First-principles data

We ran CCSD(T)//ωB97X-D3(BJ) on dissociative ionization of gas-phase GeH4 by electron impact to give GeH3⁺ + H + 2e⁻ (remark: not checked against measurements) and found that its thermodynamic threshold (T = 0 K) is 11.58 eV.
When the gas-phase dissociative ionization e⁻ + OCH3 → CH3⁺ + O + 2 e⁻ (parent molecule: methoxy radical) is calculated with ωB97M-V//ωB97X-D3(BJ) (remark: not checked against measurements), the thermodynamic threshold (T = 0 K) is 13.67 eV.
When the gas-phase dissociative ionization e⁻ + NiPr2 → NiPr + iPr⁺ + 2 e⁻ (parent molecule: diisopropylaminyl radical) is calculated with CCSD(T)//ωB97X-D3(BJ) (remark: not checked against measurements), the thermodynamic threshold (T = 0 K) is 10.53 eV.
We ran r²SCAN-D4//ωB97X-D3(BJ) on the gas-phase dissociative ionization e⁻ + InEt2Cl → InEt2⁺ + Cl + 2 e⁻ (remark: not checked against measurements) and found that its thermodynamic threshold (T = 0 K) is 10.04 eV.
We ran r²SCAN-D4//ωB97X-D3(BJ) on the gas-phase dissociative electron attachment e⁻ + SnH2(NH3) → SnH(NH3)⁻ (as loosely held pieces) + H (remark: not checked against measurements) and found that its thermodynamic threshold (T = 0 K) is 1.88 eV.
We ran PBE0-D3(BJ)//ωB97X-D3(BJ) on the gas-phase dissociative electron attachment e⁻ + BCl2(OiPr) → BCl2⁻ + OiPr (remark: not checked against measurements) and found that its thermodynamic threshold (T = 0 K) is 4.51 eV.
When the gas-phase dissociative electron attachment e⁻ + BH2(NHtBu) → BH2 + NHtBu⁻ is calculated with r²SCAN-D4//ωB97X-D3(BJ) (remark: not checked against measurements), the thermodynamic threshold (T = 0 K) is 4.91 eV.
When the La⁻ + O channel of DEA to gaseous LaO is calculated with B2GP-PLYP-D3(BJ)//ωB97X-D3(BJ) (remark: not checked against measurements; an atom's spin-orbit lowering may be too small), the thermodynamic threshold (T = 0 K) is 7.56 eV.
When the gas-phase dissociative ionization e⁻ + dmamp → (CH3)2NCH2C(CH3)2 + O⁺ + 2 e⁻ (parent molecule: 1-dimethylamino-2-methyl-2-propoxyl radical) is calculated with ωB97M-V//ωB97X-D3(BJ) (remark: not checked against measurements; unsure, as CCSD(T) disagrees), the thermodynamic threshold (T = 0 K) is 17.75 eV.
We ran ωB97M-V//ωB97X-D3(BJ) on the gas-phase dissociative electron attachment e⁻ + AlCl2(NHtBu) → AlCl2⁻ + NHtBu (remark: not checked against measurements) and found that its thermodynamic threshold (T = 0 K) is 1.93 eV.
When the fragmentation of an isolated GaCl2(OH2) molecule into GaCl2⁻ and H2O upon electron attachment is calculated with B2GP-PLYP-D3(BJ)//ωB97X-D3(BJ) (remark: not checked against measurements), the thermodynamic threshold (T = 0 K) is -2.46 eV.
When the gas-phase ion-pair formation e⁻ + HfCl3(NiPr2) → HfCl3⁻ + NiPr2⁺ (rearranged) + e⁻ is calculated with r²SCAN-D4//ωB97X-D3(BJ) (remark: not checked against measurements), the thermodynamic threshold (T = 0 K) is 8.25 eV.
We ran B2GP-PLYP-D3(BJ)//ωB97X-D3(BJ) on the gas-phase dissociative electron attachment e⁻ + RuCpCl → RuCl + Cp⁻ (remark: not checked against measurements) and found that its thermodynamic threshold (T = 0 K) is 2.93 eV.
We ran CCSD(T)//ωB97X-D3(BJ) on the gas-phase electron-impact dissociative ionization Ga(OSiH3) + e⁻ → Ga⁺ + SiH3O + 2e⁻ (remark: not checked against measurements) and found that its thermodynamic threshold (T = 0 K) is 11.09 eV.
We ran r²SCAN-D4//ωB97X-D3(BJ) on the gas-phase ion-pair formation e⁻ + Ti(C5Me5)(OMe)3 → Ti(C5Me5)(OMe)2⁺ + OCH3⁻ + e⁻ (remark: not checked against measurements) and found that its thermodynamic threshold (T = 0 K) is 8.05 eV.
When the polar dissociation of an isolated SiH2(AsH3) molecule to SiH(AsH3)⁺ and H⁻ by electron impact is calculated with B2GP-PLYP-D3(BJ)//ωB97X-D3(BJ) (remark: not checked against measurements), the thermodynamic threshold (T = 0 K) is 9.42 eV.